uncovered (110) face of molybdenum, F atom (bonded to W, and to Mo of the surface; one of 3 alike) of intact adsorbed WF6, coverage 0.89 per nm²
functional: RPBE ΔSCF on r²SCAN+rVV10 geometries
remark: its lab check passed, but had no case like this; partly dissociated, with a bond stretched by over 18%; at best metastable, as a reacted form is lower
F 1s core-electron binding energy (CEBE) from EF on a scale anchored to one measured line: 684.72 eV

pristine (010) facet of Pnma NiSi (smallest lattice constant b), F atom (bonded to C) of intact adsorbed CF, coverage 0.89 per nm²
functional: RPBE ΔSCF on r²SCAN+rVV10 geometries
remark: its lab check passed, but had no case like this; the thin slab distorts; the surface is metastable, as it has a lower form; a bond of the surface opens
F 1s core-electron binding energy (CEBE) from EF on a scale anchored to one measured line: 685.05 eV

hydroxylated α-Al2O3(0001) termination with 15.3 μ-OH/nm², F atom (in F4HMoO; bonded to Mo) of the adsorbed product of the step O-MoF5* + H2O → O-MoF4(OH)* + HF (earlier: MoF6 binds at O-H and loses F as HF), coverage 0.73 per nm²
functional: PBEsol ΔSCF on r²SCAN+rVV10 geometries
remark: its lab check passed, but had no case like this; the product may have lower forms; less sure, as electrons probably drifted into a level that the hole pulls down
F 1s core-level binding energy (CLBE, from the surface's pre-adsorption vacuum level, aligned to one measured peak): 688.73 eV

bare (-111) surface of monoclinic HfO2, F atom (bonded to Hf of the surface) of reacted SiF4 (split into F3Si (on Hf and O) and F (on Hf)), coverage 0.76 per nm²
functional: HSE06 ΔSCF on r²SCAN+rVV10 geometries
remark: its lab check passed, but had no case like this; other products may be lower
F 1s core-level binding energy (CLBE, from the surface's pre-adsorption vacuum level, aligned to one measured peak): 689.16 eV

bare (-111) surface of monoclinic ZrO2, F atom (bonded to C; one of 5 alike) of intact adsorbed hexafluoroacetylacetone (enol), coverage 0.75 per nm²
functional: HSE06 ΔSCF on r²SCAN+rVV10 geometries
remark: its lab check passed, but had no case like this; at best metastable, as a reacted form is lower
F 1s core-level binding energy (CLBE, from the surface's pre-adsorption vacuum level, aligned to one measured peak): 693.15 eV

Si(100)-(2×1):F with F–Si–Si–F dimers, F atom (bonded to Si of the surface; one of 2 alike) of reacted F2 (split into 2 × F (on Si)), coverage 0.85 per nm²
functional: PBEsol ΔSCF on r²SCAN+rVV10 geometries
remark: other products may be lower
F 1s core-level binding energy (CLBE, from the surface's pre-adsorption vacuum level, aligned to one measured peak): 691.99 eV

clean (110)-oriented NiAl surface, F atom (bonded to C; one of 3 alike) of intact adsorbed CF3COOH, coverage 1.08 per nm²
functional: r²SCAN ΔSCF on r²SCAN+rVV10 geometries
remark: its lab check passed, but had no case like this
F 1s core-electron binding energy (CEBE) from EF on a scale anchored to one measured line: 687.48 eV

bare TiN(100), F atom (in C4F6; bonded to C; F-C 1.30 Å; one of 2 alike) of reacted octafluorocyclobutane (split into C4F6 (on Ti) and 2 × F (on Ti)), coverage 0.86 per nm²
functional: RPBE ΔSCF on r²SCAN+rVV10 geometries
remark: its lab check passed, but had no case like this; other products may be lower; a charge-transfer final state, so the main line may lie higher
F 1s core-electron binding energy (CEBE) from EF on a scale anchored to one measured line: 689.04 eV

InGaZnO4 (amorphous, 6.9 surface OH per nm²), F atom (bonded to In of the surface; F-surface In 2.15 Å) of reacted ClF3 (split into ClF2O (with O from the slab, on In) and F (on In)), coverage 0.86 per nm²
functional: r²SCAN ΔSCF on r²SCAN+rVV10 geometries
remark: its lab check passed, but had no case like this; one small patch, and a learned potential made the glass; the surface is metastable, as it has a lower form; other products may be lower
F 1s core-level binding energy (CLBE, from the surface's pre-adsorption vacuum level, aligned to one measured peak): 688.26 eV

amorphous Si3N4 with 4.3 NH2 and 4.3 NH per nm², F atom (bonded to Si; F-Si 1.62 Å) of intact adsorbed SiF4, coverage 0.86 per nm²
functional: r²SCAN ΔSCF on r²SCAN+rVV10 geometries
remark: its lab check passed, but had no case like this; one small patch, and a learned potential made the glass; the surface is metastable, as it has a lower form; at best metastable, as a reacted form is lower
F 1s core-level binding energy (CLBE, from the surface's pre-adsorption vacuum level, aligned to one measured peak): 690.13 eV

uncovered (0001) face of ruthenium, F atom (bonded to C; F-C 1.35 Å; one of 3 alike) of intact adsorbed hexafluoroacetylacetone (enol), coverage 0.99 per nm²
functional: PBEsol ΔSCF on r²SCAN+rVV10 geometries
remark: its lab check passed, but had no case like this
F 1s core-electron binding energy (CEBE) from EF on a scale anchored to one measured line: 687.07 eV

CH3-functionalized a-SiO2 with 4.1 Si-CH3 sites per nm², F atom (in CHF2; bonded to C; one of 2 alike) of reacted CF2 (turned into CHF2 (with H from the slab, on C)), coverage 0.69 per nm²
functional: r²SCAN ΔSCF on r²SCAN+rVV10 geometries
remark: its lab check passed, but had no case like this; one small patch, and a learned potential made the glass; other products may be lower
F 1s core-level binding energy (CLBE, from the surface's pre-adsorption vacuum level, aligned to one measured peak): 691.88 eV

clean (10-10)-oriented AlN surface, F atom (bonded to Si, and to Al of the surface; one of 2 alike) of intact adsorbed SiF4, coverage 1.08 per nm²
functional: HSE06 ΔSCF on r²SCAN+rVV10 geometries
remark: its lab check passed, but had no case like this; at best metastable, as a reacted form is lower; less sure, as electrons probably drifted into a level that the hole pulls down
F 1s core-level binding energy (CLBE, from the surface's pre-adsorption vacuum level, aligned to one measured peak): 694.52 eV

clean (110)-oriented RuAl surface, F atom (in C4F3; bonded to C; F-C 1.34 Å) of reacted hexafluorobutadiene (split into 3 × F (on Al and Ru) and C4F3 (on Al and Ru)), coverage 1.00 per nm²
functional: r²SCAN ΔSCF on r²SCAN+rVV10 geometries
remark: its lab check passed, but had no case like this; other products may be lower
F 1s core-electron binding energy (CEBE) from EF on a scale anchored to one measured line: 686.21 eV

nitrided SiO2/Si(001), added F atom (bonded to 1 Si at 1.66 Å; 0.9 Å into the Si from the interface) at a regular Si-Si bond with added F (charge +1; 1.2 Å into the Si from the interface) in a stack
functional: r²SCAN ΔSCF on HSE06 geometries
remark: atoms' shifts narrowly missed their lab check; one small model of the interface
F 1s core-level binding energy referenced to the Si VBM, calibrated against one measured line: 686.58 eV

clean (100) facet of the cubic polymorph of TaN (distorted structure), F atom (bonded to C; one of 6 alike) of intact adsorbed hexafluoroacetylacetone (enol), coverage 0.65 per nm²
functional: PBEsol ΔSCF on r²SCAN+rVV10 geometries
remark: its lab check passed, but had no case like this; the thin slab distorts; the surface is metastable, as it has a lower form; the slab is probably too thin, so it may be 0.4 eV off
F 1s core-electron binding energy (CEBE) from EF on a scale anchored to one measured line: 688.21 eV